{"compound": "tetragonal GeP2Pb", "space_group": "I-42d, No. 122", "method": "PBEsol", "density [g/cm^3]": 6.173, "mean NN distance [Å]": 2.475, "a-axis length [Å]": 6.786, "c lattice constant [Å]": 7.986, "average nearest-neighbor distance at the 4-coordinate Pb site [Å]": 2.913}
{"compound": "rhombohedral O3ScTi", "space_group": "R3c, No. 161", "method": "LDA", "density [g/cm^3]": 4.426, "mean NN distance [Å]": 1.977, "a-axis length [Å]": 5.148, "c lattice constant [Å]": 13.81, "average nearest-neighbor distance at the 6-coordinate Sc site [Å]": 2.109}
{"compound": "cubic ordered Ni2Si0.5Ge0.5O4", "space_group": "F-43m, No. 216", "system": "biaxially strained by -1.5% in the (001) plane", "method": "PBE", "density [g/cm^3]": 5.627, "mean NN distance [Å]": 1.818, "shortest O–neighbor distance in the first coordination shell [Å]": 1.670, "largest O–ligand distance in the first coordination shell [Å]": 1.797, "lattice strain Δd/d0 of the (001) planes [%]": 1.410}
{"compound": "monoclinic ordered Rb2Zn0.5Hg0.5Cl4", "space_group": "Pm, No. 6", "method": "r2SCAN", "density [g/cm^3]": 3.280, "mean NN distance [Å]": 2.642, "a-axis length [Å]": 7.139, "length of lattice vector b [Å]": 7.227, "c lattice constant [Å]": 9.291, "lattice angle β of the conventional cell [degrees]": 109.7}